DFT results

crystal	space group	theory	energy per atom referenced to the P3m1 structure [meV atom⁻¹]
3C-SiC	F-43m, cubic	Vashishta (force field)	-9.69